Calculated properties

When the CdHg4Te5 (100) surface in I-4m2 (thickness t = 9.2 Å) is calculated with DFT-LDA (remark: doubtful: it includes the strain energy of another functional's geometry), the surface energy is 0.28 J/m². We ran DFT (PBEsol) on the Pb5S3Te2 (010) surface in R-3m (thickness t = 6.5 Å) and found that its surface energy is 0.55 J/m². When the CdHg3ZnTe5 (100) surface in Imm2 (thickness t = 9.1 Å) is calculated with Stillinger-Weber (force field), the surface energy is 0.50 J/m². When the In2Al (001) surface in C2/c (thickness t = 11.1 Å) is calculated with PBEsol+D3(BJ) (remark: doubtful: it includes the strain energy of another functional's geometry), the surface energy is 0.93 J/m². When the CoCu (10-11) surface in R-3m (thickness t = 4.3 Å) is calculated with DFT (PBEsol), the surface energy is 2.32 J/m². When the (110) surface of Hf2Co4Ga3 in C2/m (11.1 Å film) is calculated with r2SCAN meta-GGA, the surface energy is 2.18 J/m². When the (100) surface of TiTaMo4 in Cmmm (4.4 Å film) is calculated with DFT (PBEsol), the surface energy is 2.97 J/m². We ran rigid-ion Morse (force field) on the Li2SnO3 (100) surface in Cmc21 (thickness t = 15.1 Å) and found that its surface energy is 0.70 J/m².